Calculations on GB diffusion of Sb in the Σ5 (310)[001] symmetric tilt GB of fcc Rh with RPBE (remark: the same calculation in r2SCAN missed its lab check; may depend on the cell's width) yield a diffusion activation energy along [001], including any defect formation of 1.46 eV, an activation energy in the easiest direction minus the bulk value of -1.65 eV and a lowest grain-boundary diffusion activation energy relative to bulk, including the segregation energy of -2.29 eV.
Calculations on Ru hopping along the Rh/TiN coincidence interface (Rh(111) ∥ TiN(111), Ti-terminated) (matched at 16:13 surface cells, rotated by 13.9°, TiN strained by -0.4% and -0.4%) with r2SCAN (remark: this method missed its lab check; an idealized interface; metastable, as the host can rebuild around the defect) yield a diffusion activation energy along [-101], including any defect formation of 3.61 eV and a diffusion activation energy along [1-21], including any defect formation of 3.61 eV.
With PBEsol, we obtain for H diffusion along the Cu(111)/Ru(0001) coincidence interface (matched at 13:12 surface cells, rotated by 16.1°, Ru strained by -2.7% and -2.7%) (remark: the same calculation in r2SCAN missed its lab check; an idealized interface) a diffusion activation energy along [-101], including any defect formation of 0.39 eV, a diffusion activation energy along [1-21], including any defect formation of 0.39 eV, an activation energy in the easiest direction minus the bulk value of -0.02 eV and a lowest grain-boundary diffusion activation energy relative to bulk, including the segregation energy of -0.36 eV.
Calculations on F diffusion along the Σ5 (001) twist grain boundary in bcc Mo with r2SCAN (remark: this method missed its lab check) yield a diffusion activation energy along [310], including any defect formation of 0.70 eV, a diffusion activation energy along [-130], including any defect formation of 0.70 eV, an activation energy in the easiest direction minus the bulk value of 0.13 eV and a lowest grain-boundary diffusion activation energy relative to bulk, including the segregation energy of -2.33 eV.
Calculations on N diffusion along the coincidence interface of Ru(0001) with β-Si3N4(0001) (matched at 25:3 surface cells, rotated by 30°, Si3N4 strained by 2.6% and 2.6%) with PBEsol (remark: the same calculation in r2SCAN missed its lab check; an idealized interface) yield a diffusion activation energy along [2-1-10], including any defect formation of 2.19 eV, a diffusion activation energy along [01-10], including any defect formation of 2.19 eV, an activation energy in the easiest direction minus the bulk value of 1.13 eV and a lowest grain-boundary diffusion activation energy relative to bulk, including the segregation energy of -0.91 eV.
With PBEsol, we obtain for B transport along the Σ9 (221) symmetric [1-10]-tilt grain boundary in face-centered cubic Ir (remark: the same calculation in r2SCAN missed its lab check) a diffusion activation energy along [1-10], including any defect formation of 0.36 eV, a diffusion activation energy along [11-4], including any defect formation of 3.57 eV, an activation energy in the easiest direction minus the bulk value of -2.14 eV and a lowest grain-boundary diffusion activation energy relative to bulk, including the segregation energy of -4.04 eV.
Calculations on F diffusion along the Σ7 (21-30)[0001] symmetric tilt grain boundary in hcp Ru with r2SCAN (remark: this method missed its lab check) yield a diffusion activation energy along [0001], including any defect formation of 0.75 eV, a diffusion activation energy along [4-510], including any defect formation of 2.87 eV, an activation energy in the easiest direction minus the bulk value of -1.19 eV and a lowest grain-boundary diffusion activation energy relative to bulk, including the segregation energy of -3.33 eV.
With PBEsol, we obtain for Mg transport along the Σ9 (221) symmetric [1-10]-tilt grain boundary in face-centered cubic Al (remark: the same calculation in r2SCAN missed its lab check; may depend on the cell's width) a diffusion activation energy along [1-10], including any defect formation of 0.70 eV, an activation energy in the easiest direction minus the bulk value of -0.63 eV and a lowest grain-boundary diffusion activation energy relative to bulk, including the segregation energy of -0.77 eV.
Calculations on Pd migration along the fcc Cu Σ11 (113)[1-10] symmetric tilt GB with r2SCAN (remark: this method missed its lab check) yield a diffusion activation energy along [1-10], including any defect formation of 1.38 eV, a diffusion activation energy along [33-2], including any defect formation of 1.85 eV, an activation energy in the easiest direction minus the bulk value of -0.69 eV and a lowest grain-boundary diffusion activation energy relative to bulk, including the segregation energy of -0.82 eV.
Calculations on In diffusion along the coincidence interface of Cu(111) with β-Si3N4(0001) (matched at 9:1 surface cells, rotated by 0°, Si3N4 strained by -0.3% and -0.3%) with RPBE (remark: the same calculation in r2SCAN missed its lab check; an idealized interface) yield a diffusion activation energy along [-101], including any defect formation of 1.39 eV, a diffusion activation energy along [1-21], including any defect formation of 1.39 eV, an activation energy in the easiest direction minus the bulk value of -0.08 eV and a lowest grain-boundary diffusion activation energy relative to bulk, including the segregation energy of -0.48 eV.
Calculations on S diffusion along the coincidence interface of Cu(001) with TiN(001) (matched at 13:9 surface cells, rotated by 33.7°, TiN strained by 1.5% and 1.5%) with PBEsol (remark: the same calculation in r2SCAN missed its lab check; an idealized interface) yield a diffusion activation energy along [110], including any defect formation of 1.17 eV, a diffusion activation energy along [-110], including any defect formation of 1.17 eV, an activation energy in the easiest direction minus the bulk value of -0.44 eV and a lowest grain-boundary diffusion activation energy relative to bulk, including the segregation energy of -1.77 eV.
With RPBE, we obtain for Ru diffusion along the Cu(111)/N-terminated WC-type TaN(0001) coincidence interface (matched at 4:3 surface cells, rotated by 30°, TaN strained by -0.6% and -0.6%) (remark: the same calculation in r2SCAN missed its lab check; an idealized interface) a diffusion activation energy along [-101], including any defect formation of 1.26 eV, a diffusion activation energy along [1-21], including any defect formation of 1.26 eV, an activation energy in the easiest direction minus the bulk value of -0.94 eV and a lowest grain-boundary diffusion activation energy relative to bulk, including the segregation energy of -1.20 eV.
Calculations on interfacial diffusion of C at the Ru(0001)/TiN(111) coincidence interface with Ti-terminated TiN (matched at 16:13 surface cells, rotated by 13.9°, TiN strained by 0.3% and 0.3%) with RPBE (remark: the same calculation in r2SCAN missed its lab check; an idealized interface) yield a diffusion activation energy along [2-1-10], including any defect formation of 2.34 eV, a diffusion activation energy along [01-10], including any defect formation of 2.34 eV, an activation energy in the easiest direction minus the bulk value of 0.95 eV and a lowest grain-boundary diffusion activation energy relative to bulk, including the segregation energy of -0.87 eV.
Calculations on Ir self-diffusion along the coincidence interface of Ir(111) with bcc Ta(110) (matched at 6:5 surface cells, rotated by 19.5°, Ta strained by 0.8% and -1.3%) with r2SCAN (remark: this method missed its lab check; an idealized interface; metastable, as the host can rebuild around the defect) yield a diffusion activation energy along [-101], including any defect formation of 2.91 eV and a diffusion activation energy along [1-21], including any defect formation of 2.99 eV.
Calculations on O diffusion along the coincidence interface of Mo(110) with TiN(001) (matched at 12:10 surface cells, rotated by 26.2°, TiN strained by -1.9% and -4.1%) with RPBE (remark: the same calculation in r2SCAN missed its lab check; an idealized interface) yield a diffusion activation energy along [-111], including any defect formation of 1.18 eV and a diffusion activation energy along [1-12], including any defect formation of 1.18 eV.